SnBa4TeS4 (space group I4/mmm, No. 139) by DFT (r2SCAN) => net magnetic moment μ 0.00 μ_B/atom
Be3Sc2F12 (beryllium scandium fluoride) (space group P2_13, No. 198) by PBE0 => net magnetic moment μ 0.00 μ_B/atom
(C4H6N2Br)Br (space group P21/m) by r2SCAN+D4 => net magnetic moment μ 0.00 μ_B/atom
SnRa2Br3Cl3 (space group P2_1/c, No. 14) by HSEsol => net magnetic moment μ 0.00 μ_B/atom
Co3Be2B4 (space group P6/mmm) by DFT (r2SCAN) => net magnetic moment μ 0.30 μ_B/atom
intermetallic TiMn2 (space group P6_3/mmc, No. 194) by DFT (PBEsol) => net magnetic moment μ 0.00 μ_B/atom
KHfH5 (potassium hafnium hydride) (space group P4/n, No. 85) by DFT (PBE) => net magnetic moment μ 0.00 μ_B/atom
HfKIO6 (space group P4/nmm, No. 129) by DFT (r2SCAN) => net magnetic moment μ 0.00 μ_B/atom
Ho3Au5Sb4 (holmium gold antimonide) (space group P-43m, No. 215) by DFT (r2SCAN) (remark: 4f moments left out) => net magnetic moment μ 0.00 μ_B/atom
TiCl3 (titanous chloride) (space group Pnma, No. 62) by DFT (PBE) => net magnetic moment μ 0.25 μ_B/atom
FeO (iron monoxide) (space group Pnma, No. 62) by r2SCAN+U => net magnetic moment μ 0.00 μ_B/atom
RbCdAuS2 (rubidium cadmium gold sulfide) (space group Pcca, No. 54) by r2SCAN+rVV10 => net magnetic moment μ 0.00 μ_B/atom
KNaPdC2 (potassium sodium palladium carbide) (space group P3m1, No. 156) by DFT (r2SCAN) => net magnetic moment μ 0.00 μ_B/atom
LaFeO3 (lanthanum iron oxide) (space group Im-3, No. 204) by r2SCAN+U => net magnetic moment μ 0.00 μ_B/atom; vs experiment: LaFeO3 (orthorhombic perovskite, Pnma): saturation moment per atom 0.0088 μB (single crystal, in a saturating field, weak ferromagnetic moment of canted antiferromagnet)
Lu2O5Se (space group Cmc2_1, No. 36) by DFT (r2SCAN) => net magnetic moment μ 0.00 μ_B/atom
Pb2CrOsO6 (lead chromium osmium oxide) (space group P4/mmm, No. 123) by r2SCAN+U => net magnetic moment μ 0.00 μ_B/atom
CaCu3Ti4O12 (calcium copper titanium oxide) (space group Im-3, No. 204) by r2SCAN+U => net magnetic moment μ 0.00 μ_B/atom
CsRbLuYO4 (space group Pmm2) by DFT (r2SCAN) => net magnetic moment μ 0.00 μ_B/atom
TiNa2TeO6 (space group R3, No. 146) by r2SCANh => net magnetic moment μ 0.00 μ_B/atom
Sr2CdC6N6 (space group C2, No. 5) by DFT (r2SCAN) => net magnetic moment μ 0.00 μ_B/atom
FeGa3O6 (iron gallium oxide) (space group Cm, No. 8) by r2SCAN+U => net magnetic moment μ 0.00 μ_B/atom
K3MnH5 (potassium manganese hydride) (space group I4/mcm, No. 140) by r2SCAN+rVV10 => net magnetic moment μ 0.00 μ_B/atom
MnNaAsO4 (space group Pc, No. 7) by r2SCAN+U => net magnetic moment μ 0.00 μ_B/atom
NbCuAlH (niobium copper aluminum hydride) (space group P4/nmm, No. 129) by DFT (r2SCAN) => net magnetic moment μ 0.00 μ_B/atom
Hg2Pd3TiSe6 (mercury palladium titanium selenide) (space group P-3m1, No. 164) by DFT (r2SCAN) => net magnetic moment μ 0.00 μ_B/atom
La2Be2O5 (space group C2/c) by hybrid DFT (HSE06) => net magnetic moment μ 0.00 μ_B/atom
CoCrVO7 (space group P1) by r2SCAN+U => net magnetic moment μ 0.00 μ_B/atom
K3Li2Be6F17 (potassium lithium beryllium fluoride) (space group R3, No. 146) by r2SCAN+rVV10 => net magnetic moment μ 0.00 μ_B/atom
Tm2WO6 (space group P312) by DFT (PBE) (remark: 4f moments left out) => net magnetic moment μ 0.00 μ_B/atom
AlAsO3 (aluminium arsenite) (space group R-3, No. 148) by r2SCAN+rVV10 => net magnetic moment μ 0.00 μ_B/atom
intermetallic DyPdSn2 (space group Cmcm, No. 63) by DFT (PBE) (remark: 4f moments left out) => net magnetic moment μ 0.00 μ_B/atom
CdNa2GeSe4 (space group Pc, No. 7) by r2SCAN+rVV10 => net magnetic moment μ 0.00 μ_B/atom